First-principles data

crystal	system	theory	remark	result
Mo(C6H6) adsorbed on Mo(110) precovered with 4.5 CN per nm²	1.12 nm² cell	rev-vdW-DF2	this method missed its lab check on clean surfaces; the layer rearranges into a higher form than its reference, and a lower one may exist	formation energy, ΔE_form, using solid Mo, CH₄ gas and H₂ gas as references 4.59 eV
Mo(NH)I₄ bound to the (001) face of β-Mo₂N terminated by both molybdenum and nitrogen	-	rev-vdW-DF2	this method missed its lab check; a pose with a barely broken bond is lower; close to its periodic image, so may depend on the cell's size; some starts fell apart, so it may be short-lived	formation energy relative to Mo(s), HI(g), NH₃(g) and H₂(g) -7.53 eV
cyclo[CCHCHCHCHCH] adsorbed on Al-terminated RuAl(100) precovered with 7.4 Al per nm²	1.07 nm² cell	RPBE//rev-vdW-DF2	the same calculation in rev-vdW-DF2 missed its lab check on clean surfaces	E_f (vs. CH₄(g), H₂(g)) 7.56 eV; ΔΔE_ads vs. clean surface (positive = weaker binding) 0.32 eV
adsorbed RhCl(PF₃) on Rh(211)	-	rev-vdW-DF2	this method missed its lab check; some starts fell apart, so it may be short-lived	ΔE_form, energy zero set by solid Rh and HCl, HF, PH₃ and H₂ gases -4.20 eV
Cu(P(CH3)3)Cp adsorbed on Cu(111)	-	r2SCAN+rVV10//rev-vdW-DF2	the same calculation in rev-vdW-DF2 missed its lab check	formation energy (against Cu(P(CH3)3)Cp(g)) -1.51 eV; formation energy relative to Cu(s), CH₄(g), PH₃(g) and H₂(g) 7.07 eV
N_O in a-Ga₂O₃	at an O site originally bonded to Ga at 1.84 Å, Ga at 1.84 Å, Ga at 1.91 Å, Fermi level at the conduction band minimum, against ½N2 and ½O2	HSE06 (relaxed in HSE06)	a learned potential made the glass; not checked against measurements, and a related check on crystals missed; one site in one model; may include the glass's own relaxation	E_f (q = +1) 6.66 eV; E_f (q = 0) 4.25 eV; E_f (q = -1) 2.66 eV
SiH₂ on the Si-terminated (110) surface of Mo₃Si	-	rev-vdW-DF2	this method missed its lab check	E_f (vs. SiH₄(g), H₂(g)) -1.00 eV
F_O in amorphous In-Ga-Zn-O (In:Ga:Zn = 5:1:6)	at an O site originally bonded to Zn at 1.91 Å, Zn at 1.93 Å, Zn at 1.94 Å, Zn at 1.98 Å, Fermi level at the conduction band minimum, against ½F2 and ½O2	DD-PBE0	a learned potential made the glass; not checked against measurements; one site in one model	E_f (q = +1) -0.68 eV; E_f (q = -1) -0.20 eV
one added water molecule (whole or as two hydroxyls) in amorphous In-Ga-Zn oxide (In:Ga:Zn = 3:2:1)	at a site beside a void where it rests at charge 0 as two hydroxyls, with O bonded to In at 2.19 Å, In at 2.27 Å, In at 2.38 Å, and O bonded to Ga at 1.96 Å, Ga at 2.02 Å, Fermi level at the conduction band minimum, against water vapour	HISS	a learned potential made the glass; not checked against measurements, and a related check on crystals missed; without dispersion; one site in one model	E_f (q = 0) -0.25 eV
C adatom on Ni/Si-terminated NiSi(111) at an initial Si adatom coverage of 13.0 nm⁻²	1.16 nm² cell	r2SCAN+rVV10//rev-vdW-DF2	the same calculation in rev-vdW-DF2 missed its lab check on clean surfaces; the surface itself rearranges	E_f (vs. CH₄(g), H₂(g)) 2.93 eV; ΔΔE_ads vs. clean surface (positive = weaker binding) 1.01 eV
atomic H adsorbed on Al-terminated θ-CuAl2(001) precovered with 15.7 Al per nm²	1.46 nm² cell	optB88-vdW//rev-vdW-DF2	the same calculation in rev-vdW-DF2 missed its lab check on clean surfaces	ΔE_form, H₂(g) reference -0.12 eV; ΔΔE_ads vs. clean surface (positive = weaker binding) 0.02 eV
Ti(C₂H₅)(CH₃)Cl₂ adsorbed on an aluminum-terminated γ-TiAl(110) slab	-	r2SCAN+rVV10//rev-vdW-DF2	the same calculation in rev-vdW-DF2 missed its lab check; the slab's lower magnetic state isn't used	formation energy relative to Ti(s), CH₄(g), HCl(g) and H₂(g) -2.76 eV
atomic Al adsorbed on Al-terminated Al3Ta(110)	-	r2SCAN+rVV10//rev-vdW-DF2	the same calculation in rev-vdW-DF2 missed its lab check	formation energy with solid elemental Al as reference 0.34 eV
substitutional F on the O site in amorphous In-Zn-O (In:Zn = 1:1)	at an O site originally bonded to Zn at 1.96 Å, In at 2.02 Å, In at 2.14 Å, Fermi level at the conduction band minimum, against ½F2 and ½O2	DFT-HSE06	a learned potential made the glass; not checked against measurements; one site in one model	E_f (q = +1) -1.46 eV; E_f (q = -1) 0.48 eV
N_O in amorphous In-Ga-Zn-O (In:Ga:Zn = 2:1:3)	at an O site originally bonded to Zn at 1.98 Å, Zn at 2.02 Å, In at 2.07 Å, In at 2.23 Å, Fermi level at the conduction band minimum, against ½N2 and ½O2	DD-PBE0	a learned potential made the glass; not checked against measurements, and a related check on crystals missed; one site in one model	E_f (q = +1) 6.33 eV; E_f (q = -1) 3.74 eV
adsorbed RuO(Me-amd) on ruthenium (0001)	Me-amd: N,N'-dimethylacetamidinate	rev-vdW-DF2	this method missed its lab check	ΔE_form, energy zero set by solid Ru and CH₄, NH₃, H₂O and H₂ gases 3.63 eV